{"compound": "rhombohedral BaCdS2O8", "space_group": "R-3", "system": "lattice fixed to that of BaMnS2O8", "method": "WC", "calculated minimum direct energy gap [eV]": 4.829}
{"compound": "hexagonal WTe2", "space_group": "P-6m2", "method": "HSE03", "calculated minimum direct energy gap [eV]": 1.247}
{"compound": "trigonal CsKPdSi2", "space_group": "P3m1", "system": "lattice fixed to that of CsRbPdSi2", "method": "HSE12", "calculated minimum direct energy gap [eV]": 1.164}
{"compound": "monoclinic Al2Se5", "space_group": "C2/m", "method": "HSE06+D3", "calculated minimum direct energy gap [eV]": 2.414}